Simulation summary

[rMS-RPBEl] SrSWO6 (P3): electron band mass = 1.54 m₀
[DFT-PBEsol] Ba2GaNbO6 (Fm-3m) (remark: without LO-TO splitting): top zone-centre optical mode = 767 1/cm
[DFT-HSE06] ordered Ga0.5Al0.5Sb (Pmn2_1): computed minimum direct energy gap = 1.076 eV
[DFT-PBEsol] Al4NP2As (R3m): atomic volume = 18.3 Å³/atom
[HISS] CaTi2O4-type magnesium aluminium oxide, uniaxial [100] strain of +2.25%: computed Eg = 8.23 eV
[DFT-PBEsol] Al8PAs6Sb (R3m): atomic volume = 23.3 Å³/atom
[DFT-PBEsol] CrFe4 (I4/mmm): density of electronic states g(E) within roughly 0.2 eV on either side of the Fermi level = 0.892 states/eV per atom, spin polarization P close to the Fermi level = 26.14 %, Hill shear modulus = 103.1 GPa, Young's modulus E in the Hill approximation = 268.0 GPa, elastic stiffness c11 = 309.4 GPa, elastic stiffness c12 = 178.1 GPa
[r2SCAN+D3(BJ)] SnBr2I2 (C2/c), P = 3 GPa: unit cell dimension a = 12.64 Å, b-axis lattice constant = 5.538 Å, c-axis length = 10.75 Å, density ρ = 5.242 g/cc, mean distance to the closest neighbouring atom = 2.540 Å, minimum distance from Br to its nearest neighbors = 2.467 Å [experiment: SnBr2I2 (phase not stated) at ambient pressure: density 3.631 g/cm³ (288 K)]
[DFT-HSE06] Na2Pt2P2SO7 (Cm): computed Eg = 3.51 eV
[DFT-PBEsol] Sr6Ir3Zn2Cd (Cm): mean interatomic distance between zinc and its 3 nearest neighbouring atoms = 2.492 Å, mean interatomic distance between cadmium and its 3 nearest neighbouring atoms = 2.656 Å
[DFT (LDA)] AgCd2GaSe4 (I-42m) (remark: without LO-TO splitting): top zone-centre optical mode = 247 1/cm
[DFT-PBEsol] Ba2Y2AgAuSe2Te4 (Amm2) (remark: without LO-TO splitting): top zone-centre optical mode = 170 1/cm
[HSE12+SOC] BaYCu2Ge2 (P-3m1): computed Eg = 0.00 eV
[MGGAC] AuInAt4 (I-4): hole effective mass (harmonic mean over directions) = 0.792 m₀
[optB86b-vdW] Au4Al2Sn3BiSb2 (I-42m), on the lattice of Au4In2Sn3BiSb2: density of electronic states g(E) within roughly 0.4 eV on either side of the Fermi level = 0.432 states/eV per atom
[DFT-PBEsol] MgPdO3 (P6322): formation energy = -1.26 eV/atom
[TASK] MnFePt2Ni4 (C222): density of electronic states g(E) within roughly 0.4 eV on either side of the Fermi level = 0.804 states/eV per atom, spin polarization P close to the Fermi level = -64.88 %, maximum local spin moment = 3.966 μB
[DFT-HSE06] CsRbLi4Cl6 (C2/m): computed minimum direct energy gap = 6.594 eV
[DFT-r2SCAN] Cd4Zn3S6Se (R3m): electron band mass = 0.16 m₀
[DFT-HSE06] Li3Te2 (P4mm): atomic volume = 24.0 Å³/atom
[DFT (LDA)] Sb2Se2BrCl (Cm): electron band mass = 0.38 m₀
[WC] ruthenia (RuO2) (P4_2/mnm): computed Eg = 0.00 eV [experiment: band gap 0 eV (rutile, metallic, no gap)]
[DFT-r2SCAN] CaZn (Pm-3m): atomic volume = 24.4 Å³/atom
[DFT-r2SCAN] ordered SrAs0.25P2.75 (P1) (remark: without LO-TO splitting): top zone-centre optical mode = 472 1/cm